DFT results

layered hexagonal (held flat) Al0.67Sc0.33N with Lu on 12.5% of the cation sites (stress-free, one quasi-random Al26Sc16Lu6N48 cell) was studied in r²SCAN+rVV10 (remark: not checked against measurements), where its cell length a equals 3.498 Å and its c-axis length equals 4.390 Å.
Within r²SCAN+rVV10 with HSE06 band edges, molybdenum at the tin position in alpha-tin(II) oxide (P4/nmm) (at the chemical-potential limit giving the lowest formation energy, Δμ(Mo) = -0.61 eV, Δμ(Sn) = 0 eV (elemental references)) (remark: an unsure finite-size correction; the defect may not keep this charge in a larger cell; not checked against measurements) is found to have a formation energy in the -1 charge state with the Fermi level at the valence band maximum of 3.68 eV.
L12 Ir3Nb (DFT-r2SCAN optimised crystal structure) was studied in r²SCAN + Boltzmann transport with a constant mean free path (remark: not checked against measurements), where its transverse orbital magnetoresistance ratio averaged over three axes for field times mean free path of 100 T nm equals 0.41 %, its transverse orbital magnetoresistance ratio averaged over three axes for field times mean free path of 1000 T nm equals 23 %, its orbital Δρ/ρ (B ∥ I, three-axis average, Bℓ = 100 T nm) equals 0.064 % and its orbital Δρ/ρ (B ∥ I, three-axis average, Bℓ = 1000 T nm) equals 1.2 %.
An O atom (bonded to 1 Ga and 3 Zn; 2.99 Å from the defect) at an O vacancy holding two H (charge 0; as two H on metals; the missing O was bonded to 1 Ga and 3 Zn; nearest metals Ga at 1.9 Å, Zn at 2.0 Å, Zn at 2.0 Å, Zn at 2.3 Å and Ga at 3.4 Å) in amorphous In-Ga-Zn oxide (In:Ga:Zn = 1:3:6) was studied in DFT (r2SCAN) (remark: not checked against measurements; a learned potential made the glass; with the core hole its sign may differ), where its O 1s XPS binding energy shift (initial-state approximation) referenced to the mean of all O sites in the defect-free film equals -0.33 eV and its initial-state ΔBE(O 1s) vs. the same atom without the defect equals 0.09 eV.